[PBE+D3(BJ)] Nb3MoS7Se (P3m1), ε_biax = +1.5% in the (0001) plane, all other strains zero: energy relative to the unstrained structure = 5.707 meV/atom, ⟨σ∥⟩ (tension positive) = 3.494 GPa
[PET-MAD-S 1.6 (machine-learned potential)] Al2PSb (R3m), -1.6% (0001) biaxial strain: energy relative to the unstrained structure = 5.369 meV/atom, ⟨σ∥⟩ (tension positive) = -2.198 GPa
[r2SCAN+rVV10] SnGe3 (P3m1), strained +3% in shear between [1-100] and [11-20]: energy relative to the unstrained structure = 2.914 meV/atom, shearing stress = 1.221 GPa
[REBO (force field)] MoS2, sheet, -1.5% uniaxial strain along a shortest lattice vector: energy relative to the unstrained structure = 2.907 meV/atom, 2D uniaxial stress σ (positive in tension) = -2.151 N/m
[GGA-PBE] In2AlSb3 (P3m1), uniaxially strained by +2% along [11-20]: energy relative to the unstrained structure = 2.112 meV/atom, σ_uniaxial (tensile > 0) = 1.043 GPa
[GGA-PBEsol] bütschliite K2CaC2O6, -1% (10-10) biaxial strain: energy relative to the unstrained structure = 1.066 meV/atom, ⟨σ∥⟩ (tension positive) = -0.988 GPa
[non-SCC DFTB (tight binding)] SiO2 (Pna21), ε_biax = +3% in the (001) plane, all other strains zero: energy relative to the unstrained structure = 4.473 meV/atom, ⟨σ∥⟩ (tension positive) = 1.716 GPa
[PET-OMat-S+D3(BJ) (machine-learned potential)] Ga2SeS (P-6m2), -1.5% biaxial strain in the (0001) plane: energy relative to the unstrained structure = 4.348 meV/atom, ⟨σ∥⟩ (tension positive) = -2.073 GPa
[GGA-PBE] In5Ga2P4As3 (R3m), +3% (11-20) biaxial strain: energy relative to the unstrained structure = 15.99 meV/atom, ⟨σ∥⟩ (tension positive) = 3.210 GPa
[PET-OMAD-S (machine-learned potential)] Ga7AlP3As5 (Cm), uniaxially strained by +3% along [001]: energy relative to the unstrained structure = 6.313 meV/atom, σ_uniaxial (tensile > 0) = 3.117 GPa
[PET-OMat-S (machine-learned potential)] Dy2IrNi (Fm-3m), +1% uniaxial strain along [001]: energy relative to the unstrained structure = 0.660 meV/atom, σ_uniaxial (tensile > 0) = 1.072 GPa
[GGA-PBEsol] Sn3Ge (C2/c), -3.6% (001) biaxial strain (remark: doubtful): energy relative to the unstrained structure = 19.23 meV/atom
[PBE+D4] monoclinic InGaO3 (C2/m), -1% uniaxial strain along [010]: energy relative to the unstrained structure = 0.846 meV/atom, σ_uniaxial (tensile > 0) = -2.154 GPa
[PET-OMAD-S (machine-learned potential)] Zr3P2S3 (P-62m), -1.5% uniaxial deformation along [0001], cell otherwise fixed: energy relative to the unstrained structure = 1.919 meV/atom, σ_uniaxial (tensile > 0) = -2.146 GPa
[PET-OMat-S+D3(BJ) (machine-learned potential)] TiSn2S3Se3 (P3m1), +1.6% (0001) biaxial strain: energy relative to the unstrained structure = 5.123 meV/atom, ⟨σ∥⟩ (tension positive) = 2.226 GPa
[LDA] LiSi2N3 (Cmc21), strained +3.38% in shear between [100] and [001]: energy relative to the unstrained structure = 3.596 meV/atom, shearing stress = 3.572 GPa
[MACE-MPA-0 (machine-learned potential)] SnSiO4 (I41md), +2.4% biaxial strain in the (001) plane, other dimensions held: energy relative to the unstrained structure = 12.56 meV/atom, ⟨σ∥⟩ (tension positive) = 7.467 GPa
[MACE-MPA-0 (machine-learned potential)] NbRu2Al (P4/mmm), uniaxially strained by +1.2% along [100]: energy relative to the unstrained structure = 2.089 meV/atom, σ_uniaxial (tensile > 0) = 3.673 GPa
[r²SCAN] GeSi5N8 (I-4), +3% (100) biaxial strain: energy relative to the unstrained structure = 21.19 meV/atom, ⟨σ∥⟩ (tension positive) = 11.54 GPa
[GGA-PBEsol] α-Si3N4 (P31c), +1.8% shear strain between [0001] and [1-100]: energy relative to the unstrained structure = 1.286 meV/atom, shearing stress = 2.166 GPa
[GGA-PBEsol] MnFeCo3Ni3 (P4mm), ε_biax = +2.25% in the (001) plane, all other strains zero (remark: doubtful): energy relative to the unstrained structure = 12.83 meV/atom
[Buckingham (force field)] anatase TiO2, uniaxially strained by +2% along [110]: energy relative to the unstrained structure = 2.246 meV/atom, σ_uniaxial (tensile > 0) = 3.214 GPa
[PET-OMat-S (machine-learned potential)] Ga3As2Sb (Cm), -0.8% uniaxial strain along [001]: energy relative to the unstrained structure = 0.478 meV/atom, σ_uniaxial (tensile > 0) = -0.716 GPa
[PET-MAD-S 1.6+D3(BJ) (machine-learned potential)] demicheleite-(Cl) (BiSCl) (Pnma), +3% uniaxial deformation along [010], cell otherwise fixed: energy relative to the unstrained structure = 4.695 meV/atom, σ_uniaxial (tensile > 0) = 1.908 GPa
[GGA-PBE] SnGeO4 (Cmmm), +1.5% shear strain between [010] and [001]: energy relative to the unstrained structure = 0.549 meV/atom, shearing stress = 1.050 GPa
[PBE+D3(BJ)] BiSbTe2 (P3m1), +1.2% (0001) biaxial strain: energy relative to the unstrained structure = 1.928 meV/atom, ⟨σ∥⟩ (tension positive) = 0.794 GPa
[rev-vdW-DF2] alpha-GeSe (Pnma), ε_biax = -2.4% in the (100) plane, all other strains zero: energy relative to the unstrained structure = 9.675 meV/atom, ⟨σ∥⟩ (tension positive) = -2.839 GPa
[SevenNet-0 (machine-learned potential)] TiSe2O6 (P21/c), -3% biaxial strain in the (100) plane: energy relative to the unstrained structure = 4.166 meV/atom, ⟨σ∥⟩ (tension positive) = -1.494 GPa
[PET-OMAD-S (machine-learned potential)] Si7C3 (R3m), -0.75% (0001) biaxial strain: energy relative to the unstrained structure = 0.691 meV/atom, ⟨σ∥⟩ (tension positive) = -1.050 GPa
[GGA-PBE] Pb2TeS (R-3m), uniaxially strained by -1% along [11-20]: energy relative to the unstrained structure = 0.528 meV/atom, σ_uniaxial (tensile > 0) = -0.539 GPa
[PET-MAD-S 1.6 (machine-learned potential)] TiGeO4 (Pmmm), +2% uniaxial deformation along [100], cell otherwise fixed: energy relative to the unstrained structure = 6.014 meV/atom, σ_uniaxial (tensile > 0) = 9.527 GPa
[GGA-PBEsol] GaAlN2 (Cm), +2% (100) biaxial strain: energy relative to the unstrained structure = 9.672 meV/atom, ⟨σ∥⟩ (tension positive) = 7.072 GPa